Q: What does LAK on r2SCAN geometries give for an O atom (bonded to 3 Ga and 1 Zn; 3.90 Å from the defect) at interstitial H (charge +1; as a hydroxyl; nearest metals Ga at 2.4 Å, Ga at 2.5 Å, Ga at 2.7 Å, Ga at 3.1 Å and Ga at 3.4 Å) in amorphous gallium zinc oxide with an atomic Ga:Zn ratio of 5:1 (remark: such values missed their lab check; a learned potential made the glass; includes a lasting rearrangement of the glass)?
A: The ¹⁷O NMR quadrupolar coupling parameter C_Q is 3.49 MHz.

Task: estimate the r²SCAN result for an O atom (bonded to 3 Ga at 1.82 to 1.99 Å) in amorphous indium gallium oxide with an atomic In:Ga ratio of 1:5 (melt-quench model no. 6, without defects) (remark: such values missed their lab check; a learned potential made the glass).
Answer: ¹⁷O NMR quadrupolar coupling parameter C_Q 5.38 MHz and asymmetry parameter of the nuclear quadrupole interaction 0.67

Q: What does HSE06 on r2SCAN geometries give for an O atom (bonded to 1 In and 2 Ga; 3.00 Å from the defect) at interstitial H (charge +1; as a hydroxyl; nearest metals Ga at 2.3 Å, Ga at 2.4 Å, In at 2.5 Å, Ga at 3.0 Å and In at 3.0 Å) in amorphous indium gallium oxide with an atomic In:Ga ratio of 1:2 (remark: such values missed their lab check; a learned potential made the glass)?
A: The ¹⁷O NMR quadrupolar coupling parameter C_Q is 5.14 MHz.

Task: estimate the LAK on r2SCAN geometries result for an O atom (bonded to 1 In and 2 Ga; 3.39 Å from the defect) at an O vacancy holding one H (charge -1; as H on metal; the missing O was bonded to 1 In, 2 Ga and 1 Zn; nearest metals Ga at 1.7 Å, Zn at 2.1 Å, In at 2.3 Å, Ga at 2.6 Å and Ga at 3.4 Å) in amorphous In-Ga-Zn oxide (In:Ga:Zn = 1:4:1) (remark: such values missed their lab check; a learned potential made the glass; metals trap two of the electrons, and in HSE06 such forms are almost never as stable as charge +1; includes a lasting rearrangement of the glass).
Answer: ¹⁷O NMR quadrupolar coupling parameter C_Q 4.83 MHz

Task: estimate the HSE06 on r2SCAN geometries result for an O atom (bonded to 3 Ga; 3.41 Å from the defect) at interstitial H (charge -1; as H on metal; nearest metals Zn at 1.6 Å, Zn at 1.7 Å, Zn at 2.8 Å, Ga at 3.0 Å and Zn at 3.1 Å) in amorphous gallium zinc oxide with an atomic Ga:Zn ratio of 2:1 (remark: such values missed their lab check; a learned potential made the glass; usually not the lowest form at this charge).
Answer: ¹⁷O NMR quadrupolar coupling parameter C_Q 5.35 MHz